Within GGA-PBEsol, anti-site disordering in Al₃Nb (space group I4/mmm) (D022 structure, long-range order parameter 0.75, where 1 is ordered and 0 random) is found to have a root-mean-square displacement of atoms from their ideal lattice positions of 0.08 angstrom and a largest principal strain against the perfect crystal at equal volume (in any cell, uncertain by up to 2 points) of 2.6 %.